Calculated properties

compound & symmetry & case & functional & computed minimum vertical band gap [eV] \\
\hline
monoclinic AgAs$_2$Na$_5$S$_8$ & Pm & -1.5% [010] uniaxial strain & HSE06 & 2.991 \\